crystal; symmetry; method; remark; highest Γ-point phonon frequency [cm^-1]
SnSi5; C2/m, No. 12; DFT-PBEsol; without LO-TO splitting; 492
CdZnS2; Pmn21; Stillinger-Weber (force field); without LO-TO splitting; 453